compound; case; method; remark; isotropic ¹⁷O hyperfine coupling [MHz]; principal ¹⁷O hyperfine value (smallest in size) [MHz]; principal ¹⁷O hyperfine value (middle in size) [MHz]; principal ¹⁷O hyperfine value (largest in size) [MHz]
a-InGaZnO (In:Ga:Zn = 5:1:3); "O atom (neighbours Ga at 1.82 Å (which has 3 O), Ga at 1.83 Å (4 O), Zn at 2.08 Å (5 O); 3.19 Å from the defect) at an O vacancy holding one H (charge 0; as H on metal; the missing O was bonded to 1 Ga and 2 Zn; nearest metals Zn at 1.6 Å, Zn at 2.0 Å, Ga at 2.3 Å, In at 3.1 Å and Ga at 3.4 Å)"; r²SCAN; "not checked against measurements; a learned potential made the glass; it may ionize in a larger cell; this form is never the stable one in HSE06"; -54.9; -46.4; -46.6; -71.7
a-InGaZnO (In:Ga:Zn = 4:2:3); "O atom (neighbours Ga at 1.87 Å (which has 4 O), Ga at 1.88 Å (2 O), Zn at 1.98 Å (4 O); 2.81 Å from the defect) at an O vacancy with one H 2.8 Å away (charge 0; as H on metal; the missing O was bonded to 2 In and 1 Ga; the metals nearest to the vacant site are Ga at 1.8 Å, Ga at 2.3 Å, In at 2.4 Å, Zn at 2.5 Å and In at 2.9 Å)"; LAK on r2SCAN geometries; "not checked against measurements; a learned potential made the glass; it may ionize in a larger cell; this form is never the stable one in HSE06"; -60.3; -50.8; -51.2; -78.7
amorphous gallium-zinc oxide (2:1 Ga:Zn); "O atom (neighbours Ga at 1.86 Å (which has 4 O), Ga at 1.89 Å (5 O), Ga at 1.99 Å (4 O); 2.48 Å from the defect) at an O vacancy (charge +1; the missing O was bonded to 2 Ga and 1 Zn; nearest metals Ga at 1.6 Å, Zn at 1.8 Å, Ga at 3.1 Å, Zn at 3.3 Å and Ga at 3.5 Å)"; HSE06 on r2SCAN geometries; "not checked against measurements; a learned potential made the glass; this form is never the stable one in HSE06"; -134; -118; -119; -166
a-InGaZnO₄ (cooling rate 270 K/ps); "O atom (neighbours Ga at 1.89 Å (which has 3 O), In at 2.06 Å (4 O), In at 2.21 Å (6 O); 2.41 Å from the defect) at an O vacancy holding one H (charge 0; as H on metal; the missing O was bonded to 2 In and 1 Ga; nearest metals Ga at 1.9 Å, In at 2.3 Å, Zn at 2.7 Å, In at 2.7 Å and In at 3.6 Å)"; HSE06 on r2SCAN geometries; "not checked against measurements; a learned potential made the glass; it may ionize in a larger cell; this form is never the stable one in HSE06"; -81.0; -69.0; -70.0; -104